Simulation summary

[DFT (r2SCAN)] LaRhSn (space group P6̄2m): states at the Fermi level per eV per atom of its element (La 5d) = 0.86, states at the Fermi level per eV per atom of its element (La 4f) = 0.12, states at the Fermi level per eV per atom of its element (Rh 4d) = 0.60, states at the Fermi level per eV per atom of its element (Sn 5s) = 0.024, states at the Fermi level per eV per atom of its element (Sn 5p) = 0.72
[hybrid DFT (HSE06)] AgZrTiS4 (space group Imm2): sizes of the largest moments within atomic spheres (Ti) = 0.81 μB
[DFT (r2SCAN)] TiV₄W₃ (space group P4/mmm): plasma frequency = 6.31 eV, rms Fermi velocity = 4.73 ×10⁵ m/s, resistivity times mean free path = 6.49 ×10⁻¹⁶ Ω m², lowest plasma frequency = 6.31 eV, highest plasma frequency = 6.32 eV, resistivity times mean free path along best axis = 6.41 ×10⁻¹⁶ Ω m²
[hybrid DFT (HSE06)] beta-Zn₂V₂O₇: theoretical least direct gap = 3.81 eV, theoretical band gap with spin-orbit coupling = 3.58 eV
[hybrid DFT (HSE06)] BaNi₂(PO₄)₂ (space group R3̄): theoretical least direct gap = 5.60 eV
[DFT (r2SCAN)] Ba2Pd3Ga4Sn (space group P-4m2): wavelength (dip in reflectance) = 740 nm, reflectance (dip in reflectance) = 61 %
[r2SCAN+U+rVV10] K₃CrBr₆ (space group P2₁/c): net magnetic moment = 0.30 μB per atom
[r2SCAN+U] Ba₃SrFe₂O₉ (space group P3̄m1): bulk over shear modulus = 1.58, longitudinal sound speed = 5.48 km/s, transverse sound speed = 3.21 km/s, mean sound speed = 3.56 km/s, Debye temperature = 440 K, minimum lattice thermal conductivity = 1.1 W/(m K)